Calculations on the band of the Si-H stretch of SiH bonded to three Si (5 modes per cell) at the reacting site before the step Si-H* + SiMe3(NMe2) → Si-SiMe3* + HNMe2 on hydrogen-terminated silicon (111) with one hydrogen atom on every surface atom (1.2 nm² cell) with DFT (PBEsol) (remark: not checked against measurements) yield an infrared intensity (per cell, field normal to the surface) of 58 km/mol.